Calculated properties

* Cu3Au4Ga2 (C2/m, No. 12): r²SCAN electrons per atom (filled shells, Cu 3d) 9.8, band centre from the Fermi level (filled shells, Cu 3d) -2.84 eV, electrons per atom (filled shells, Au 5d) 9.7, band centre from the Fermi level (filled shells, Au 5d) -5.24 eV, electrons per atom (filled shells, Ga 4s) 1.4, band centre from the Fermi level (filled shells, Ga 4s) -7.07 eV
* Ca3YMg4 (P4/mmm, No. 123): r²SCAN electrons per atom (filled shells, Y 4d) 2.6, band centre from the Fermi level (filled shells, Y 4d) -1.06 eV